First-principles data

1. RuIn3 (P42/mnm), at 300 K: r2SCAN cubic forces at classical thermal displacements percent of harmonic 16, four phonon percent of heat carrying phonons scattering 6, tunnelling percent of conductivity 5
2. Ag2Te (P212121), mobile holes (h⁺): r2SCAN with spin–orbit coupling (remark: The undoped crystal's own electrons and holes change the coefficient by 10 μV/K or more up to 10²⁰ per cm³ at 300 K, up to 10²⁰ at 600 K and up to 10²⁰ at 900 K, and the second set's often at heavier doping and lower temperature too. Those values, of which some even have their sign reversed, hang on the overlap, and on giving electrons and holes the same relaxation time. r2SCAN can close a real gap. HSE06 gives these bands no gap) highest power factor over relaxation time (300 K) 4.0 ×10¹⁰ W/(m K² s), highest power factor over relaxation time (600 K) 15 ×10¹⁰ W/(m K² s), highest power factor over relaxation time (900 K) 28 ×10¹⁰ W/(m K² s)